fluorinated (-111) surface of monoclinic HfO2 with 18.3 F atoms per nm², surface F atom (bonded to Hf; 0.4 Å below the adsorbate-free surface's top heavy atom) beside intact adsorbed AlMe2Cl, surface coverage 0.76 nm⁻² | PBEsol ΔSCF on r²SCAN+rVV10 geometries (remark: its lab check passed, but had no case like this; the surface is metastable, as it has a lower form; a bond of the surface opens) | core-level F 1s binding energy (from the vacuum level of the adsorbate-free surface, calibrated to one measured line): 691.02 eV